DFT results

formula  symmetry  method  result  measured
orthorhombic tantalum diselenide  #64  rVV10  unit cell dimension a 3.502 angstrom; b lattice parameter 6.048 angstrom; unit-cell parameter c 26.00 angstrom; crystallographic density D_x 8.177 g cm⁻³; average distance from each atom to its closest neighbor 2.633 angstrom; avg. interlayer spacing 6.499 angstrom  TaSe2 (2H, P63/mmc): density 8.66 g/cm³
Rb2CdZn2O4  C2/m  r2SCAN meta-GGA  unit cell dimension a 13.86 angstrom; b lattice parameter 3.394 angstrom; unit-cell parameter c 6.436 angstrom  -